hydrogen interstitial (H_i) in amorphous In-Sc oxide with In:Sc = 5:1 was studied in DFT (r2SCAN) (remark: a learned potential made the glass; probably too shallow; leaves out levels buried in the valence band), where its site-to-site spread (SD) of the occupied H Kohn-Sham eigenvalue, charge state -1 equals 0.20 eV.